DFT results

A substitutional Pb impurity at the Si site in quartz (silicon(IV) oxide) in P3221 (charge +1, spin 1/2, about C1 symmetry, nucleus: O with 2 Si at 1.59 to 1.64 Å, 2.49 Å from the atom with the most spin) was studied in r²SCAN on HSE06 geometries (remark: HSE06, which gave the structure, may spread the hole too far; in a test radical the isotropic part was over 25% off the all-electron value), where its a_iso(¹⁷O) equals -9.47 MHz and its ¹⁷O axial hyperfine parameter b with A∥ = a + 2b equals -17.8 MHz.
Within ωB97M-V//ωB97X-D3(BJ), the gas-phase dissociative electron attachment e⁻ + GaH2(NMe2) → GaH2⁻ + NMe2 (remark: not checked against measurements) is found to have a thermodynamic threshold (T = 0 K) of 2.22 eV.
HNEt2 adsorbed on bare Ge(100), with buckled dimers (p(2×2)) (not dissociated, surface concentration 0.78E14 cm-2) was studied in RPBE-D3//r²SCAN+rVV10 (remark: the same calculation in r2SCAN+rVV10 missed its lab check), where its ΔE_ads (negative means binding) equals -1.20 eV.
KCu4Sb2 in R-3m (structure optimized with r2SCAN) was studied in DFT-PBEsol, where its Sharvin conductance per unit area through the (0001) plane equals 0.0294 ×10¹⁵ S/m², its Sharvin conductance per unit area through the (10-10) plane equals 0.441 ×10¹⁵ S/m², its Sharvin conductance per unit area through the (11-20) plane equals 0.421 ×10¹⁵ S/m² and its Sharvin conductance per unit area through the (10-11) plane equals 0.437 ×10¹⁵ S/m².
Within transition-state theory on HSE06-D3(BJ)//r²SCAN+rVV10, the reaction RuCpEt(CO)2 → Ru(C5H5)Et(CO)* + CO (RuCpEt(CO)2 = dicarbonyl(cyclopentadienyl)(ethyl)ruthenium) on hydroxylated monoclinic ZrO2(-111), with 4.5 bridging OH per nm² (1.33 nm² cell, gas at 10 Pa) (remark: r2SCAN+rVV10 missed its lab check on sticking probabilities; with estimated vibrations) is found to have a log10 of the rate constant from the adsorbed state in s⁻¹ at 250 °C of -5.1.
Within HSE06-D3(BJ)//r²SCAN+rVV10, the reaction O-H* + MoCl5 → O-MoCl4* + HCl at a full inhibitor layer of acetic acid (bound by AcOH + OH* → C2H3O2* + H2O; 6.7 per nm²), less one molecule per cell, on amorphous HfO2 with 6.7×10¹⁴ OH/cm² (A = 1.19 nm² per cell) (remark: not checked against measurements; a surface atom is drawn up, over an unknown barrier; from a constrained structure, not a true saddle; one patch of a glass that a learned potential made) is found to have an apparent activation energy relative to the separated reactants of 1.56 eV, a ΔE‡ (from the adsorbed state) of 3.07 eV and an E_TS(inhibited) − E_TS(uninhibited), each at its best site of 3.92 eV.
Within r²SCAN+rVV10, an anatase TiO2 supercell of 16 formula units with 1 La substituting for Ti and 1 F for O (lowest-energy configuration found, zero stress, space group Pm) (remark: not checked against measurements) is found to have a La-site ECoN of 5.9, a maximum La displacement from the ideal position of 0.04 Å, a maximum O displacement from the ideal position of 0.64 Å and a maximum F displacement from the ideal position of 0.76 Å.
Within DFT-r2SCAN, the 96 O atoms in amorphous InGaZnO4 (a-InGaZnO4) (melt-quench model no. 7, without defects) (remark: such values missed their lab check; a learned potential made the glass) is found to have a ¹⁷O C_Q magnitude averaged over all sites of 3.52 MHz, an average absolute nuclear quadrupole coupling constant (C_Q) of ¹⁷O for the 42 sites with 3-fold metal coordination of 4.64 MHz and an average absolute nuclear quadrupole coupling constant (C_Q) of ¹⁷O for the 54 sites with 4-fold metal coordination of 2.65 MHz.
SiH2OH* → SiH2* + OH* on Ru(0001) was studied in RPBE//rev-vdW-DF2 (remark: not checked against measurements; a bond is so stretched that an adsorbate may be little more than its pieces), where its reaction energy with each species adsorbed separately equals 0.88 eV.
the H-loss step CH3CH2CH2* → CH3CH2CH* + H* on the ScSi(010) slab (Sc/Si-terminated, bulk cell edges c < a < b) was studied in RPBE//rev-vdW-DF2 (remark: the program warned about an electronic state), where its activation barrier relative to the adsorbed reactant equals 1.76 eV.
An O atom (bonded to 3 Ga; 2.48 Å from the defect) at interstitial H (charge -1; as H on metal; nearest metals Ga at 1.6 Å, Ga at 2.0 Å, Ga at 2.4 Å, In at 3.1 Å and Ga at 3.2 Å) in amorphous In-Ga oxide (In:Ga = 1:5) was studied in DFT-r2SCAN (remark: such values missed their lab check; a learned potential made the glass; usually not the lowest form at this charge; the sign means little, as η is near 1), where its ¹⁷O quadrupolar coupling constant C_Q equals 3.66 MHz and its electric field gradient asymmetry parameter equals 0.94.
A Zn atom (bonded to 4 O; 3.89 Å from the defect) at an O vacancy (charge 0; the missing O was bonded to 2 Ga and 1 Zn; nearest metals Ga at 1.6 Å, Ga at 1.7 Å, Zn at 1.8 Å, Ga at 3.7 Å and Zn at 3.9 Å) in amorphous 1:3:2 indium-gallium-zinc oxide was studied in DFT-r2SCAN (remark: not checked against measurements; a learned potential made the glass; with the core hole its sign may differ), where its initial-state zinc 1s core-electron binding energy minus its mean value in the film without defects equals -0.07 eV and its initial-state ΔBE(Zn 1s) vs. the same atom without the defect equals -0.03 eV.